DFT results

According to DFT (PBE), trigonal MgCdZnO3 (magnesium cadmium zinc oxide) in P3m1 (remark: doubtful) has a static dielectric constant ε_0 of 10.2.